DFT (LDA) gives a neutral vacant Rh site (Va_Rh) in CsCl-type RhMn (32-atom host supercell) an average DOS within approximately ±0.4 eV of the Fermi level of 0.935 states/eV per atom, a spin polarization ratio near the Fermi energy of 52.94 %, a total magnetization of the cell of 61.41 μ_B and a highest spin magnetic moment among all atomic sites of 3.279 μ_B.
DFT (LDA) predicts that Ga3In3PSb5 (space group Cm) (remark: doubtful: it includes the strain energy of another functional's geometry) has a formation energy per atom of -0.1 eV per atom.
r2SCAN+D3(BJ) gives Pt2Hf3Se10 (space group C2/m) a unit cell dimension a of 13.94 Å, a b lattice parameter of 3.729 Å, a unit-cell edge length c of 13.97 Å and a cell angle beta (conventional cell) of 90.98 deg.
DFT (r2SCAN) gives a S dopant on a P site (S_P) in Ca5SbP2 (space group Fmmm) (1/8 substitution) a substitution energy E_sub of -1.2 eV.
TM gives Mg16C16GeN31 (space group R3m) a calculated largest spacing between adjacent energy levels near the Fermi level of 2.143 eV and a calculated ε(lowest unoccupied) − ε(highest occupied) of 0.000 eV.
r2SCAN+SOC gives In2AgSc3(110) (space group P4/mmm) (4.7 Å slab) an average DOS within approximately ±0.2 eV of the Fermi level of 1.175 states/eV per atom.
DFT (LDA) predicts that Co7Rh3(010) (space group Amm2) (12.8 Å slab) (remark: doubtful: it includes the strain energy of another functional's geometry) has a specific surface energy of 3.2 J/m².
DFT (LDA) predicts that Zn3SSe2(010) (space group Cc) (17.6 Å slab) has an E_vac − E_CBM of 4.4 eV.
BEEF-vdW gives full-Heusler Mn2TiGe(110) (space group Fm-3m) (8.2 Å slab) (remark: doubtful: it includes the strain energy of another functional's geometry) a specific surface energy of 2.0 J/m².
DFT (LDA) gives KRbS(010) (space group Pnma) (9.9 Å slab) an E_vac − E_CBM of 1.1 eV.
SCAN+rVV10 predicts that a 2D sheet of Pt4S2Se3Te3 (remark: doubtful) has an ionization potential of 4.4 eV.
DFT (r2SCAN) gives a neutral Si interstitial (Si_i) in CoHfSi (space group Pnma) (24-atom host supercell) a max. displacement of host atoms of 1.311 Å.
MACE-MPA-0 (machine-learned potential) gives NaCsPH(11-20) (space group P3m1) (20.3 Å slab) a specific surface energy of 0.3 J/m².
PBEsol+DMFT predicts that Mg2RuIrZn2 (space group Pm) has a maximum PM-phase persistent d-shell moment of 0.354 μ_B, an instantaneous d-shell moment (maximum over sites) of 1.397 μ_B and a QP mass enhancement of 1.359.
PET-OMat-S (machine-learned potential) predicts that palladium metaarsenate(11-20) (space group P-31m) (7.3 Å slab) has a specific surface energy of 0.9 J/m².
DFT (r2SCAN) gives Ni2CoV3(110) (space group P4/mmm) (8.9 Å slab) a calculated band gap of 0.0 eV.